Computed values

Calculations on monoclinic TaLaSrBaO6 (Cm) (+3% uniaxial strain along [001]) with HSE06+BSE (remark: doubtful) yield a lowest direct exciton binding energy of 0.684 eV and an index of refraction at 589 nm (excitons included) of 2.168.